* NbPd₂ (110) surface [I4/mmm], film thickness 11.8 Å: r2SCAN meta-GGA DOS near EF (about ±0.2 eV) 0.689 states/eV per atom
* AlOZr₃ [Cmcm]: DFT-LDA (remark: doubtful: it includes the strain energy of another functional's geometry) E_form -1.49 eV per atom
* EuGeHgSe₄ [Ama2]: TASK largest single-site spin moment (m_max) 6.545 Bohr magnetons
* CoFe (110) surface [Pm3̄m], film thickness 4.0 Å: HSE06 hybrid DFT net magnetic moment μ 2.49 μB per atom
* B1 GaN, N-site Br (Br(N)), 1 out of 27: r2SCAN+D4 calculated maximum bandgap in the neighbourhood of the Fermi energy 0.749 eV, calculated energy separation between the highest filled and lowest empty states 0.000 eV; vs lab value: undoped GaN (wurtzite, P63mc): band gap = 3.4 eV (at Γ)
* MoPdSe₆Zr [Cm], neutral Pd interstitial (Pdᵢ), 27-atom supercell: DFT-LDA DOS near EF (about ±0.4 eV) 0.356 states/eV per atom
* AgCeSi₂ (001) surface [Cmcm], film thickness 8.3 Å: vdW-DF2 (remark: doubtful) work function φ 4.15 eV
* SnCoGe [F-43m], (110) surface, 14.5 Å film: r2SCAN meta-GGA (remark: doubtful: the k-mesh, or the interpolation on it, may be too coarse) DOS near EF (about ±0.2 eV) 0.591 states/eV per atom
* C₂CuGaHf₄ [P6̄m2], Cu-site Zn (Zn(Cu)), 1 out of 4: r2SCAN+rVV10 DOS near EF (about ±0.4 eV) 0.450 states/eV per atom
* CoRhSi₂Sr₂ [P4̄m2], neutral Co-on-Si antisite defect (Co(Si)), 24-atom supercell: r2SCAN meta-GGA (remark: doubtful) total spin moment per cell 3.659 Bohr magnetons
* CdIn₂O₄ [I4₁/amd], In-site Cr (Cr(In)), 1 out of 8: r2SCAN0 (remark: doubtful) calculated maximum bandgap in the neighbourhood of the Fermi energy 3.526 eV
* FeCo3Al2 [P4/mmm], neutral Fe vacancy, 24-atom cell: vdW-DF2 DOS near EF (about ±0.4 eV) 0.660 states/eV per atom, degree of spin polarisation around EF -2.85 %, total spin moment per cell 13.85 Bohr magnetons, largest single-site spin moment (m_max) 2.684 Bohr magnetons
* Mg2CoSn [P63/mmc], (0001) surface, 8.6 Å film: HSE06 hybrid DFT work function φ 3.02 eV
* Ga₂Hf₆Ru [P6̄2m], Ga-site Pb (Pb(Ga)), 1 out of 6: SCAN+rVV10 (remark: doubtful: it includes the strain energy of another functional's geometry) ΔE_sub 0.56 eV
* As₄Cu₂Fe₂Sr₃ [P3̄m1]: r2SCAN meta-GGA cell length a 4.162 angstrom, lattice parameter c 16.06 angstrom
* FrBrCl3 [P1], I substituting for Cl (site 5 of 6), 1 in 18: PET-MAD-S 1.6 (machine-learned potential) ΔE_sub 0.56 eV
* InGaSSe [Pmn21], neutral S vacancy, 32-atom cell, from the pure elements: DFT-LDA (remark: doubtful: it includes the strain energy of another functional's geometry) formation energy 2.63 eV
* Au₂Ba₅Sr₂ (112̄0) surface [P3̄m1], film thickness 6.7 Å: r2SCAN meta-GGA calculated VBM–CBM gap 0.00 eV
* ordered W₀.₇₅Mo₀.₂₅S₀.₇₅Te₁.₂₅ [P1], S-site Cl (Cl(S)) (site 3 of 3), 1 out of 6: r2SCAN+rVV10 ΔE_sub 1.16 eV
* F₆GeSr [Fm3̄m]: r2SCAN meta-GGA effective mass of electrons 0.64 m_e
* TiMo7N8 [P-6m2], C substituting for N (site 4 of 4), 12.5% C: HSEsol DOS near EF (about ±0.4 eV) 0.355 states/eV per atom
* Co₅Fe₂Pd₅ [C2/m]: PET-OMat-S (machine-learned potential) E_form 0.02 eV per atom
* Cu₄Mg₃Zr [R3̄m], Zr-site Ti (Ti(Zr)), 1 out of 4: PET-MAD-S 1.6 (machine-learned potential) ΔE_sub 0.21 eV
* Ba₂GeP₂ [P2₁/c], Ge-site B (B(Ge)), 1 out of 8: GW (G₀W₀@r2SCAN) (remark: doubtful) calculated maximum bandgap in the neighbourhood of the Fermi energy 0.524 eV, calculated energy separation between the highest filled and lowest empty states 0.524 eV
* Ba3SrAu4 [Im-3m], neutral Ba vacancy, 32-atom cell: DFT (PBEsol) DOS near EF (about ±0.4 eV) 0.675 states/eV per atom
* MnCr2TeO8 [Cmmm]: DFT (PBEsol) (remark: not the ground state) K0 201 GPa
* NaH2I [P21/m], sheet, 3 layers: r2SCAN meta-GGA ionization potential (IP) 6.21 eV
* Ca₂NiZn₇ [C222], Zn-site Au (Au(Zn)) (site 2 of 5), 1 out of 21: r2SCAN+rVV10 (remark: doubtful) ΔE_sub -0.48 eV
* BiGe₂InTe₅ [P3m1], neutral Te vacancy (V(Te)) (site 4 of 5), pure-element reservoirs, 36-atom supercell: MACE-MPA-0 (machine-learned potential) (remark: doubtful: it includes the strain energy of another functional's geometry) formation energy 1.16 eV
* marcasite-type OsTe₂ (100) surface, film thickness 21.1 Å: HSE06 hybrid DFT work function φ 4.62 eV
* Hf₂N₆NbSc₃ [C2/m]: SevenNet-l3i5 (machine-learned potential) K0 241 GPa
* Mg2CoWO6 [R3], Li substituting for Mg (site 1 of 2), 1 in 8: r2SCAN+rVV10 (remark: doubtful: the run may have ended in a false, metastable or unconverged electronic or spin state) largest single-site spin moment (m_max) 2.790 Bohr magnetons